Computed values

DFT (r2SCAN) gives Be2SnGeP4 [I-4] (remark: signs depend on the cell's orientation) a second-order nonlinear coefficient d14 of 31.4 pm/V and a second-order nonlinear coefficient d31 of -5.47 pm/V.
DFT (r2SCAN) gives orthorhombic Pb2Sb2O7 [Ima2] (remark: signs depend on the cell's orientation) a second-order nonlinear coefficient d32 of -1.52 pm/V, a second-order nonlinear coefficient d31 of 1.28 pm/V and a second-order nonlinear coefficient d33 of 0.95 pm/V.